{"compound": "host Hf-O bond close to the interface of an amorphous HfO2 film on amorphous InGa3Zn2O8", "system": "3.0 Å into the amorphous HfO2 from interface 1, total charge 0, reaction: among the atoms of Hf-O + HF, a step that breaks O-Hf, O-H, O-Hf, O-Hf, Hf-O, Hf-O and Hf-F and forms Zn-O, O-Hf, O-Hf, O-Hf, O-Hf, O-Hf, O-H, Hf-F, Hf-O, Hf-F and Hf-O", "method": "r²SCAN+rVV10", "remark": "one path at one site in one model; a more direct path may be much lower; may include a change elsewhere in the stack; more than one step, with one saddle converged; not checked against measurements", "ETS − E(site⁰) − E(HF, gas) [eV]": 0.04}